formula  symmetry  system  method  remark  result
aluminum rhodium oxide AlRhO3  #194  -  DD-RSH-CAM with spin-orbit coupling  -  computed band gap 4.84 eV
Bi2HfO4S  #7  -  HSE  -  computed least direct gap 2.16 eV
intermetallic TiAl5 (001)  #10  -  r²SCAN  -  surface energy 1.09 J/m2
intermetallic La3Co8  #229  -  r²SCAN  -  bulk modulus 87 GPa
Ba3Si6O7(CN2)2N4  P1  -  PBE0  -  computed least direct gap 6.44 eV; computed band gap with spin-orbit coupling 6.35 eV; density 3.57 g/cm³; energy above competing phases 28 meV/atom
Al2SbAs  #115  -  HSE06 with spin-orbit coupling  -  computed band gap 1.14 eV
ScNi2B2C  #63  -  r²SCAN with the coupling to phonons  -  Sommerfeld coefficient γ in r2SCAN, with any correction for spin-orbit coupling 3.35 mJ/(mol K²)
K2Mg3Te4  Pm  -  r²SCAN+rVV10  -  hydrostatic piezoelectric coefficient 1.3 pC/N; largest piezoelectric shear coefficient 27.7 pC/N; largest coupling of a shear thickness vibration 3.5 %
yttrium manganese niobium oxide YMnNbO6  #8  -  r²SCAN  -  volume 12.5 Å³/atom
magnesium hafnium sulfide MgHf3S6  #12  -  r²SCAN+rVV10  -  volume 20.3 Å³/atom
LiZr2Rh2AgSn2  #160  -  r²SCAN+rVV10  -  density 8.89 g/cm³; cohesive energy 5.07 eV/atom
Ca2SnGeTe4  Imma  -  r²SCAN+rVV10  -  bulk modulus 46 GPa
Ra4Ba2Hf5TiO18  P-3m1  -  r²SCAN  -  formation energy -3.55 eV/atom
Li2Sn2TeSe2  R-3m  -  r²SCANh  -  computed band gap 1.27 eV
intermetallic Y2Cu3Ga5  #99  -  GGA-PBEsol  -  magnetic moment 0.00 μB/atom
Ca7Pb6La2Ge6Si3O34  #174  -  r²SCAN  -  electronic permittivity by r2SCAN 3.56
Li4Lu2HfPt9Be38  Imm2  -  r²SCAN  -  magnetic moment 0.00 μB/atom
SiSF8  R3m  -  r²SCAN+rVV10  -  formation energy -2.54 eV/atom
potassium lutetium magnesium sulfide KLuMg6S8  #225  -  r²SCAN  -  formation energy -1.68 eV/atom
Rb4KBa  P-3m1  no spin  r²SCAN  -  density 1.68 g/cm³; cohesive energy 0.93 eV/atom; states at Fermi level 1.041 per eV per atom
intermetallic Tm2NiSn6  #65  -  r²SCAN  -  shear modulus 44 GPa; Young's modulus 109 GPa
PbBi2Te2Se2  #166  species: O2  HSE06+D3  -  energy given off on taking up O2 3.39 eV per molecule; mass that the first step takes up as O2 3.1 %
strontium tungsten oxide Sr3WO6  #14  -  r²SCANh  -  volume 14.7 Å³/atom
AgSbO3  Fd-3m  -  r²SCAN  -  bulk modulus 149 GPa
half-Heusler HfPtGe (331)  -  -  r²SCAN  may be polar  surface energy 2.14 J/m2
KMgPO4  Pna21  -  r²SCAN  -  formation energy -2.71 eV/atom
cadmium zinc oxide CdZnO2  #33  (210) surface  r²SCAN  -  surface energy 1.02 J/m2
dysprosium zirconium nickel boride Dy3ZrNi4B16  #119  -  r²SCAN  -  highest vibration at Γ, without the longitudinal shift 1168 cm⁻¹; lowest optical vibration 108 cm⁻¹; root-mean-square frequency of the vibrations 563 cm⁻¹
intermetallic MgCdIn2  #139  -  r²SCAN+rVV10  -  bulk modulus 51 GPa
magnesium vanadium oxide Mg2VO3  #71  temperature: 300, grain: 20  Boltzmann equation in r²SCAN+U  without scattering by spins  mean lattice thermal conductivity at 300 K by the Boltzmann equation in r2SCAN+U 34.82 W/(m K); lattice thermal conductivity in its worst direction at 300 K by the Boltzmann equation in r2SCAN+U 30.96 W/(m K); ratio of the best direction's lattice thermal conductivity to the worst's at 300 K by the Boltzmann equation in r2SCAN+U 1.26; mean lattice thermal conductivity in r2SCAN+U at 300 K in grains of 20 nm 11.2 W/(m K)
intermetallic Pd2Cu11Zn7  #47  -  r²SCAN  -  formation energy -0.16 eV/atom
CdGaSbTe  #160  -  r²SCAN  -  magnetic moment 0.00 μB/atom